The (101) face of kesterite-type CZTSe was studied in r2SCAN, where its surface energy σ equals 0.42 J/m².
Within r2SCAN, the (001) face of Gd₅Y₃O₁₂ [I2₁2₁2₁] is found to have a surface energy σ of 2.14 J/m².
Within r2SCAN, the (22-1) surface of Mg16Ti7SnO32 [C2] is found to have a surface energy σ of 1.26 J/m².
Within r2SCAN, the (11-20) face of Nb₇Zn₆ [R-3m] is found to have a surface energy σ of 2.17 J/m².
Within r2SCAN, the (110) face of FeZn [P4/mmm] is found to have a surface energy σ of 1.84 J/m².
Within r2SCAN, the (211) face of LaPd₂Cu [Pnma] is found to have a surface energy σ of 1.23 J/m².
Within r2SCAN, the (100) face of Y₅Tl₂Te₂ [Cmce] is found to have a surface energy σ of 0.48 J/m².
Within r2SCAN, the (11-1) surface of Zr6RuO [P-1] is found to have a surface energy σ of 1.76 J/m².
The (100) surface of BaYCuFeO5 [P4mm] was studied in r2SCAN, where its surface energy σ equals 1.33 J/m².
The (021) face of TaTe₅ [Cmcm] was studied in r2SCAN+D4, where its surface energy σ equals 0.18 J/m².
The (01-15) face of Hf₂TiN₂ [R-3m] was studied in r2SCAN, where its surface energy σ equals 1.62 J/m².
The (101) face of ordered BeSn₀.₈₇₅Si₀.₁₂₅As₂ [I-4] was studied in r2SCAN (remark: may be polar), where its surface energy σ equals 0.92 J/m².
Within r2SCAN, the (110) face of Tl₂PbZrSe₄ [C2/c] is found to have a surface energy σ of 0.27 J/m².
Within r2SCAN, the (001) face of Hf₃BeN [Cmcm] is found to have a surface energy σ of 2.33 J/m².
Within r2SCAN+rVV10, the (100) face of wurtzite-derived Zn₂PN₃ is found to have a surface energy σ of 1.63 J/m².
The (10-11) face of HfTa₃C₂ [P-3m1] was studied in r2SCAN, where its surface energy σ equals 2.81 J/m².
The (20-21) face of β-diniobium nitride was studied in PBEsol, where its surface energy σ equals 2.93 J/m².
Within r2SCAN, the (001) face of TlAgHgSe₃ [Cm] is found to have a surface energy σ of 0.25 J/m².
The (0001) face of aluminium sulfide [P-3m1] was studied in r2SCAN+rVV10, where its surface energy σ equals 0.13 J/m².
Within r2SCAN+D4, the (40-1) surface of Bi2TeSe6 [C2/m] is found to have a surface energy σ of 0.14 J/m².
Within r2SCAN, the (100) face of CdBeSe₂ [Pna2₁] is found to have a surface energy σ of 0.38 J/m².
Within r2SCAN+rVV10, the (110) face of K₂Sn₂S₃ [I2₁3] is found to have a surface energy σ of 0.31 J/m².
The (2-1-13) face of Nb₈Rh [R-3] was studied in r2SCAN, where its surface energy σ equals 2.34 J/m².
Within r2SCAN, the (012) surface of FeCo3B4 [Pm] is found to have a surface energy σ of 2.22 J/m².
Within r2SCAN+rVV10, the (110) face of half-Heusler ScRhTe is found to have a surface energy σ of 1.30 J/m².
Within r2SCAN, the (11-24) face of SrAgP [P6₃/mmc] is found to have a surface energy σ of 0.82 J/m².
The (111) face of Hf₂Ni₂Pd [P4/mbm] (non-spin-polarized) was studied in r2SCAN, where its surface energy σ equals 2.09 J/m².
The (011) face of LaMg₅Ga₂ [Amm2] was studied in r2SCAN+rVV10, where its surface energy σ equals 0.82 J/m².
The (10-1) surface of La2Cu7Al3 [P2/m] was studied in r2SCAN, where its surface energy σ equals 1.28 J/m².
The (211) face of Si₂H₂S₃ [P-42₁c] was studied in r2SCAN+rVV10, where its surface energy σ equals 0.16 J/m².
The (010) surface of Sc3MgIn [Cmcm] was studied in r2SCAN, where its surface energy σ equals 1.15 J/m².
The (331) face of MgPd₂Sb [Fm-3m] was studied in r2SCAN+rVV10 (remark: perhaps lowered by a distortion), where its surface energy σ equals 1.10 J/m².